formula	case	functional	remark	result
ferroelectric Pca2_1 Hf0.5Zr0.5O2(001) film sandwiched between W(110) electrodes under short-circuit conditions	8 cation planes thick, ordered alloy, bcc W strained to fit the film, abrupt single-domain model, polarization counted from cubic fluorite, with W in place of all the outermost cations and 1 O added for each outermost cation at its top interface	RPBE on r²SCAN+rVV10 geometries	not checked against measurements	difference in electron barrier height averaged over both contacts (upward minus downward polarisation) -0.62 eV; energy difference between polarization states (up minus down) -0.11 J m-2
ferroelectric Pca2_1 Hf0.5Zr0.5O2(001) film sandwiched between Mo(110) electrodes under short-circuit conditions	8 cation planes thick, ordered alloy, bcc Mo strained to fit the film, abrupt single-domain model, polarization counted from cubic fluorite, with W in place of all the outermost cations and 1 O added for each outermost cation at its top interface	RPBE on r²SCAN+rVV10 geometries	not checked against measurements	difference in electron barrier height averaged over both contacts (upward minus downward polarisation) -0.29 eV; energy difference between polarization states (up minus down) -0.24 J m-2
ferroelectric Pca2_1 Hf0.5Zr0.5O2(111) film sandwiched between Ru(0001) electrodes under short-circuit conditions	6 cation planes thick, ordered alloy, hcp Ru strained to fit the film, abrupt single-domain model, polarization counted from cubic fluorite, with 1/2 O removed for each outermost cation at its top interface	TASK on r²SCAN+rVV10 geometries	not checked against measurements	difference in electron barrier height averaged over both contacts (upward minus downward polarisation) -0.15 eV
a shorted capacitor of tetragonal (P4mm) PbTiO3 (001) between Pt(001) electrodes	17 cation planes thick, ending in PbO, fcc Pt strained to fit the film, single domain, with Ba in place of all the outermost cations at its top interface	TASK on r²SCAN+rVV10 geometries	not checked against measurements; carriers spilled into the film in r2SCAN+rVV10, so barriers and fields reflect a pinned band edge, not the interface; an interface reacted	difference in electron barrier height averaged over both contacts (upward minus downward polarisation) -0.79 eV
MFM capacitor at V = 0 (film: Pca21 Hf0.5Zr0.5O2 (001), both electrodes: TiN (111) with Ti termination)	8 cation planes thick, ordered alloy, rock-salt TiN strained to fit the film, abrupt single-domain model, polarization counted from cubic fluorite, with 1/6 O added for each outermost cation at its top interface	PBEsol on r²SCAN+rVV10 geometries	not checked against measurements; sensitive to spin	difference in electron barrier height averaged over both contacts (upward minus downward polarisation) 0.18 eV